[transition-state theory on ωB97M-V//r2SCAN+rVV10] fluorinated α-Al2O3(0001), with 10.2 F per nm², ligand transfer F* + HCOOH → HCOO* + HF, which hands HCOO to a top Al atom (originally bonded to 2 O and 2 F), 1.37 nm² cell (remark: r2SCAN+rVV10 missed its lab check on barriers; a lower path may exist; the starting site has a lower form): log10 of the rate constant of crossing the barrier in s⁻¹ (from the adsorbed state, 150 °C) = -1.0, log10 of the rate constant of crossing the barrier in s⁻¹ (from the adsorbed state, 250 °C) = 1.7, log10 of the rate constant of crossing the barrier in s⁻¹ (from the adsorbed state, 350 °C) = 3.6
[RPBE//rev-vdW-DF2] H2O adsorbed on Ir(211) precovered with hexafluoroacetylacetonate at 1.6 per nm², 1.82 nm² cell, hfac: hexafluoroacetylacetonate (remark: the same calculation in rev-vdW-DF2 missed its lab check on clean surfaces; the clean surface's cell may differ in width): change in adsorption energy from the clean surface (positive if weaker) = -0.04 eV
[LAK on r2SCAN geometries] amorphous In-Zn oxide (In:Zn = 1:2), O atom (of a hydroxyl; neighbours Zn at 1.99 Å (which has 4 O), Zn at 2.03 Å (4 O), Zn at 2.12 Å (6 O); H at 0.986 Å; 0.99 Å from the defect) at interstitial H (charge +1; as a hydroxyl; nearest metals Zn at 2.3 Å, Zn at 2.4 Å, In at 2.5 Å, Zn at 2.5 Å and Zn at 2.6 Å) (remark: such values missed their lab check; a learned potential made the glass): quadrupole coupling C_Q of ¹⁷O = -5.45 MHz, field-gradient asymmetry η = 0.38
[HSE06] near-interface Si dangling bond (back bonds: 2 Si, 1 O) in a HfO2/SiO2/Si(001) stack, 0.6 Å into the Si from interface 1, the upper (001) face of Si against SiO2, total charge +1, reaction: Si-H → bare Si + H in a nearby bond (remark: one path at one site in one model; the products have a lower arrangement; this method missed its lab check): energy of the final state relative to the neutral passivated site alone and a hole at the valence edge of Si = 1.84 eV